{"compound": "La₂IrPt", "space_group": "Amm2, orthorhombic", "method": "r²SCAN", "absorption cross section per unit volume of a small sphere in water from 400 to 700 nm [μm²/μm³]": 12, "absorption cross section per unit volume of a small sphere in water from 700 to 1350 nm [μm²/μm³]": 5.0}
{"compound": "Sr₆Sn₂ON", "space_group": "Fm-3m, cubic", "method": "r2SCAN+rVV10", "absorption cross section per unit volume of a small sphere in water from 400 to 700 nm [μm²/μm³]": 7.5, "absorption cross section per unit volume of a small sphere in water from 700 to 1350 nm [μm²/μm³]": 8.0}
{"compound": "terbium diantimonide", "space_group": "Cmce, orthorhombic", "method": "r2SCAN+rVV10", "absorption cross section per unit volume of a small sphere in water from 400 to 700 nm [μm²/μm³]": 16, "absorption cross section per unit volume of a small sphere in water from 700 to 1350 nm [μm²/μm³]": 5.7}
{"compound": "VNi2Ru", "space_group": "P4/mmm", "method": "r²SCAN", "absorption cross section per unit volume of a small sphere in water from 400 to 700 nm [μm²/μm³]": 7.3, "absorption cross section per unit volume of a small sphere in water from 700 to 1350 nm [μm²/μm³]": 2.2}
{"compound": "Li₃Pd₃Al₂", "space_group": "R3m, rhombohedral", "method": "r²SCAN", "absorption cross section per unit volume of a small sphere in water from 400 to 700 nm [μm²/μm³]": 32, "absorption cross section per unit volume of a small sphere in water from 700 to 1350 nm [μm²/μm³]": 2.5}
{"compound": "CaMgIn", "space_group": "I4/mmm, tetragonal", "method": "r²SCAN", "absorption cross section per unit volume of a small sphere in water from 400 to 700 nm [μm²/μm³]": 25, "absorption cross section per unit volume of a small sphere in water from 700 to 1350 nm [μm²/μm³]": 6.0}
{"compound": "LaSb2P", "space_group": "Pm", "method": "r2SCAN+rVV10", "absorption cross section per unit volume of a small sphere in water from 400 to 700 nm [μm²/μm³]": 14, "absorption cross section per unit volume of a small sphere in water from 700 to 1350 nm [μm²/μm³]": 3.0}
{"compound": "BiSc₂WO₈", "space_group": "Cmmm, orthorhombic", "method": "r²SCAN", "absorption cross section per unit volume of a small sphere in water from 400 to 700 nm [μm²/μm³]": 6.6, "absorption cross section per unit volume of a small sphere in water from 700 to 1350 nm [μm²/μm³]": 13}
{"compound": "La₈Al", "space_group": "I4/mmm, tetragonal", "method": "r²SCAN", "absorption cross section per unit volume of a small sphere in water from 400 to 700 nm [μm²/μm³]": 13, "absorption cross section per unit volume of a small sphere in water from 700 to 1350 nm [μm²/μm³]": 3.2}
{"compound": "Y₂Rh₃Al", "space_group": "R-3m, rhombohedral", "method": "r²SCAN", "absorption cross section per unit volume of a small sphere in water from 400 to 700 nm [μm²/μm³]": 13, "absorption cross section per unit volume of a small sphere in water from 700 to 1350 nm [μm²/μm³]": 4.3}
{"compound": "C₁₈H₁₆BrS₈", "space_group": "P-1, triclinic", "method": "r2SCAN+rVV10", "absorption cross section per unit volume of a small sphere in water from 400 to 700 nm [μm²/μm³]": 5.5, "absorption cross section per unit volume of a small sphere in water from 700 to 1350 nm [μm²/μm³]": 0.20}
{"compound": "BaSrCuAl", "space_group": "R3m, rhombohedral", "method": "r2SCAN+rVV10", "absorption cross section per unit volume of a small sphere in water from 400 to 700 nm [μm²/μm³]": 53, "absorption cross section per unit volume of a small sphere in water from 700 to 1350 nm [μm²/μm³]": 5.8}
{"compound": "Ba₂AuAl₂", "space_group": "C2/c, monoclinic", "method": "r²SCAN", "absorption cross section per unit volume of a small sphere in water from 400 to 700 nm [μm²/μm³]": 19, "absorption cross section per unit volume of a small sphere in water from 700 to 1350 nm [μm²/μm³]": 6.1}
{"compound": "Ba2PdIn3", "space_group": "Cm", "method": "r²SCAN", "absorption cross section per unit volume of a small sphere in water from 400 to 700 nm [μm²/μm³]": 20, "absorption cross section per unit volume of a small sphere in water from 700 to 1350 nm [μm²/μm³]": 5.9}
{"compound": "TiCu4Zn", "space_group": "F-43m", "method": "r²SCAN", "absorption cross section per unit volume of a small sphere in water from 400 to 700 nm [μm²/μm³]": 14, "absorption cross section per unit volume of a small sphere in water from 700 to 1350 nm [μm²/μm³]": 3.8}
{"compound": "nickel digermanide", "space_group": "C2/m, monoclinic", "method": "r²SCAN", "absorption cross section per unit volume of a small sphere in water from 400 to 700 nm [μm²/μm³]": 10, "absorption cross section per unit volume of a small sphere in water from 700 to 1350 nm [μm²/μm³]": 3.9}